{"formula": "β-Si3N4(0001) surface bearing 6.0 OH and 6.0 NH per nm², with adsorbed O3", "case": "molecular adsorption, coverage 0.67 nm⁻²", "xc": "r2SCAN+rVV10", "remark": "not checked against measurements; the gap nearly closes, so it's sensitive to the cell and method; the surface is metastable, as it has a lower form", "E_ads (negative for stable adsorption) [eV]": -0.39}
{"formula": "F2 adsorbed on bare α-quartz SiO2(0001), closed by siloxane bridges", "case": "coverage 0.70 per nm², intact", "xc": "ωB97M-V//r2SCAN+rVV10", "remark": "not checked against measurements", "E_ads (negative for stable adsorption) [eV]": -0.10}
{"formula": "H2O2 at the CH3-terminated Si(111) surface, one CH3 per topmost Si", "case": "molecular adsorption, coverage 0.87 nm⁻²", "xc": "rev-vdW-DF2//r2SCAN+rVV10", "remark": "not checked against measurements; at best metastable, as a reacted form is lower in r2SCAN+rVV10", "E_ads (negative for stable adsorption) [eV]": -0.17}
{"formula": "GaEt3 adsorbed on chlorinated monoclinic HfO2(-111), with 2.3 terminal Cl and 6.9 bridging Cl per nm²", "case": "coverage 0.76 per nm², intact", "xc": "r2SCAN+rVV10", "remark": "not checked against measurements", "E_ads (negative for stable adsorption) [eV]": -0.72}
{"formula": "GaMe2(OiPr) adsorbed on hydroxylated α-Al2O3(0001), with 15.3 bridging OH per nm²", "case": "molecular adsorption, coverage 0.73 nm⁻²", "xc": "ωB97M-V//r2SCAN+rVV10", "remark": "not checked against measurements; counts from the monomer, though the vapour can be largely dimers", "E_ads (negative for stable adsorption) [eV]": -1.80}
{"formula": "Ta(NtBu)(NEt2)3 adsorbed on fluorinated monoclinic ZrO2(-111), with 18.0 F per nm²", "case": "molecular adsorption, coverage 0.56 nm⁻²", "xc": "ωB97M-V//r2SCAN+rVV10", "remark": "not checked against measurements; the surface is metastable, as it has a lower form; a bond of the surface opens", "E_ads (negative for stable adsorption) [eV]": -1.71}
{"formula": "AlH2(Me-amd)* on Ir(111)", "case": "Me-amd: N,N'-dimethylacetamidinate", "xc": "optB88-vdW//rev-vdW-DF2", "remark": "the same calculation in rev-vdW-DF2 missed its lab check; a bond is so stretched that an adsorbate may be little more than its pieces", "adsorption energy (negative values indicate binding) [eV]": -4.05, "formation energy referenced to solid Al and gas-phase CH4, NH3 and H2 [eV]": -0.22}
{"formula": "Hhfac adsorbed on Ru(0001)", "case": "Hhfac: hexafluoroacetylacetone (enol)", "xc": "RPBE//rev-vdW-DF2", "remark": "the same calculation in rev-vdW-DF2 missed its lab check", "adsorption energy (negative values indicate binding) [eV]": -0.12, "formation energy (gas-phase reference states: H2O, CH4, HF, H2) [eV]": 11.21}
{"formula": "chlorine atom adsorbed on the clean (110) facet of NiAl", "case": "adsorbate loading of 1.08 per nm²", "xc": "r2SCAN+rVV10", "remark": "this method missed its lab check", "E_ads (negative for stable adsorption) [eV]": -3.41, "adsorption energy E_ads, with ½ E(Cl2) as the adsorbate reference [eV]": -2.10}
{"formula": "atomic Cl adsorbed on Ge(100)-(2×1), with one Cl on each dimer atom", "case": "coverage 0.78 per nm²", "xc": "HSE06-D3//r2SCAN+rVV10", "remark": "not checked against measurements; a self-trapped state could be lower; the gap nearly closes, so it's sensitive to the cell and method; a bond of the surface opens", "E_ads (negative for stable adsorption) [eV]": -1.35, "adsorption energy E_ads, with ½ E(Cl2) as the adsorbate reference [eV]": -0.04}
{"formula": "atomic H adsorbed on AlN(10-10), with one NH2 on each top Al and one H on each top N", "case": "coverage 1.08 per nm²", "xc": "rev-vdW-DF2//r2SCAN+rVV10", "remark": "not checked against measurements; a self-trapped state could be lower", "E_ads (negative for stable adsorption) [eV]": -0.90, "adsorption energy E_ads, with ½ E(H2) as the adsorbate reference [eV]": 1.53}
{"formula": "cyclo[CH2CH2CH2CH2CHCH] adsorbed on Al-terminated RuAl(100)", "xc": "RPBE//rev-vdW-DF2", "remark": "the same calculation in rev-vdW-DF2 missed its lab check", "adsorption energy (negative values indicate binding) [eV]": 0.05, "formation energy referenced to gas-phase CH4 and H2 [eV]": 6.08}
{"formula": "thiophene adsorbed on TiN(111), with a full layer of NH in the places of the next N", "case": "molecular adsorption, coverage 1.08 nm⁻²", "xc": "r2SCAN+rVV10", "remark": "not checked against measurements; an idealized termination", "E_ads (negative for stable adsorption) [eV]": -0.42}
{"formula": "atomic H adsorbed on bare cubic TaN(100), distorted", "case": "adsorbate loading of 0.65 per nm²", "xc": "RPBE", "remark": "the same calculation in r2SCAN+rVV10 missed its lab check; distant slab atoms move, so it may depend on the cell's size; the thin slab distorts; the surface is metastable, as it has a lower form", "E_ads (negative for stable adsorption) [eV]": -2.64, "adsorption energy E_ads, with ½ E(H2) as the adsorbate reference [eV]": -0.35}
{"formula": "RhCp(CO)2 adsorbed on Rh(111) precovered with 10.2 O per nm²", "case": "1.57 nm² surface supercell", "xc": "RPBE//rev-vdW-DF2", "remark": "the same calculation in rev-vdW-DF2 missed its lab check on clean surfaces", "adsorption energy (negative values indicate binding) [eV]": 0.14}
{"formula": "NH3 on clean TiC(100)", "case": "molecular adsorption, coverage 0.82 nm⁻²", "xc": "rev-vdW-DF2", "remark": "the same calculation in r2SCAN+rVV10 missed its lab check", "E_ads (negative for stable adsorption) [eV]": -0.88}
{"formula": "W(CO)6/β-Ga2O3(010) adsorption system, bare surface", "case": "molecular adsorption, coverage 0.73 nm⁻²", "xc": "HSE06-D3//r2SCAN+rVV10", "remark": "not checked against measurements; the surface is metastable, as it has a lower form", "E_ads (negative for stable adsorption) [eV]": -1.73}
{"formula": "MoO2Br2 on Mo(110) with 3.6 preadsorbed C2H5 per nm²", "case": "1.12 nm² surface supercell", "xc": "RPBE//rev-vdW-DF2", "remark": "the same calculation in rev-vdW-DF2 missed its lab check on clean surfaces; the layer rearranges into a higher form than its reference, and a lower one may exist", "adsorption energy (negative values indicate binding) [eV]": -2.05}
{"formula": "atomic H adsorbed on fluorinated anatase TiO2(101), with 5.2 terminal F and 5.2 bridging F per nm²", "case": "adsorbate loading of 0.86 per nm²", "xc": "r2SCAN+rVV10", "remark": "not checked against measurements; a self-trapped state could be lower; the gap nearly closes, so it's sensitive to the cell and method", "E_ads (negative for stable adsorption) [eV]": -2.23, "adsorption energy E_ads, with ½ E(H2) as the adsorbate reference [eV]": 0.11}
{"formula": "Al(iPr-amd)(CH3)2 adsorbed on Cu(111)", "case": "iPr-amd: N,N'-diisopropylacetamidinate", "xc": "optB88-vdW//rev-vdW-DF2", "remark": "the same calculation in rev-vdW-DF2 missed its lab check", "adsorption energy (negative values indicate binding) [eV]": -1.18, "formation energy referenced to solid Al and gas-phase CH4, NH3 and H2 [eV]": 5.18}
{"formula": "trisilylamine adsorbed on Si0.5Ge0.5(100)-(2×1), with one H on each dimer atom", "case": "molecular adsorption, coverage 0.82 nm⁻²", "xc": "HSE06-D3//r2SCAN+rVV10", "remark": "not checked against measurements; one random arrangement of the alloy", "E_ads (negative for stable adsorption) [eV]": -0.66}
{"formula": "Al(CH2CHCH2)(N(CH3)2)2/CoAl(110) (Al/Co-terminated)", "xc": "rev-vdW-DF2", "remark": "this method missed its lab check; the program warned about an electronic state", "adsorption energy (negative values indicate binding) [eV]": -3.39, "formation energy referenced to solid Al and gas-phase CH4, NH3 and H2 [eV]": 3.28}